Simulation summary

Compound  Space group  Method  Lowest optical phonon at the zone centre (negative if imaginary) [cm⁻¹]
NiCu7  Fm-3m  PET-OMat-S (machine-learned potential)  117.6